{"compound": "O-doped InSb (F-43m, 4.5×10²⁰ cm⁻³, 3.12% of Sb sites substituted)", "system": "periodically repeated neutral impurities, r2SCAN+rVV10 lattice of the pure host", "method": "r²SCAN", "remark": "not checked against measurements", "direction-averaged linear strain of the lattice at zero stress [%]": -0.629, "relative change in lattice parameter per unit dopant concentration [Å3]": -13.96, "calculated band gap change due to dopant-induced lattice strain alone [eV]": 0.115}
{"compound": "monoclinic Ga2O3 (β phase, C2/m) with a substitutional Ce density of 6.3×10²⁰/cm³ (1.67% of the Ga lattice sites)", "system": "ordered neutral dopant array, site with 6 oxygen neighbours, undoped r2SCAN cell", "method": "r²SCAN", "remark": "not checked against measurements", "direction-averaged linear strain of the lattice at zero stress [%]": 0.392, "fractional change in lattice parameter a upon cell relaxation [%]": 0.435, "Δb/b₀ on relaxing the cell [%]": 0.500, "strain along a×b on full cell relaxation [%]": 0.241, "relative change in lattice parameter per unit dopant concentration [Å3]": 6.18, "calculated band gap change due to dopant-induced lattice strain alone [eV]": -0.093}
{"compound": "F-43m BAs with [C_B] = 2.3×10²¹ cm⁻³ (6.25% of B sites)", "system": "neutral dopants in a periodic supercell, undoped r2SCAN lattice parameters", "method": "r²SCAN", "remark": "not checked against measurements", "direction-averaged linear strain of the lattice at zero stress [%]": -0.210, "relative change in lattice parameter per unit dopant concentration [Å3]": -0.92, "calculated band gap change due to dopant-induced lattice strain alone [eV]": -0.007}
{"compound": "GaAlAs2 (P-4m2) with Se on 6.25% of the As sites (1.4×10²¹ cm⁻³)", "system": "ordered alloy, periodic array of neutral dopants, at the undoped r2SCAN lattice", "method": "r²SCAN", "remark": "not checked against measurements; rough, as the carriers share unlike valleys", "direction-averaged linear strain of the lattice at zero stress [%]": 0.205, "relative c-axis expansion expected on cell optimization [%]": 0.292, "relative linear expansion perpendicular to c expected on cell optimization [%]": 0.162, "relative change in lattice parameter per unit dopant concentration [Å3]": 1.50, "calculated band gap change due to dopant-induced lattice strain alone [eV]": -0.022}
{"compound": "F-43m InAs with [Sn_As] = 1.1×10²¹ cm⁻³ (6.25% of As sites)", "system": "periodically repeated neutral impurities, r2SCAN+rVV10 lattice of the pure host", "method": "r²SCAN", "remark": "not checked against measurements", "direction-averaged linear strain of the lattice at zero stress [%]": 0.473, "relative change in lattice parameter per unit dopant concentration [Å3]": 4.26, "calculated band gap change due to dopant-induced lattice strain alone [eV]": -0.078}
{"compound": "Zn2SnO4 (P4122) containing 7.7×10²⁰ cm⁻³ substitutional Mo on Zn sites (3.12% site fraction)", "system": "ordered neutral dopant array, site with 6 oxygen neighbours, undoped r2SCAN cell", "method": "r²SCAN", "remark": "not checked against measurements", "direction-averaged linear strain of the lattice at zero stress [%]": 0.264, "relative c-axis expansion expected on cell optimization [%]": 0.288, "relative linear expansion perpendicular to c expected on cell optimization [%]": 0.252, "relative change in lattice parameter per unit dopant concentration [Å3]": 3.42, "calculated band gap change due to dopant-induced lattice strain alone [eV]": -0.034}
{"compound": "diamond (Fd-3m) with Si on 0.781% of the C sites (1.4×10²¹ cm⁻³)", "system": "periodic array of neutral dopants, at the undoped r2SCAN lattice", "method": "r²SCAN", "direction-averaged linear strain of the lattice at zero stress [%]": 0.422, "relative change in lattice parameter per unit dopant concentration [Å3]": 3.04}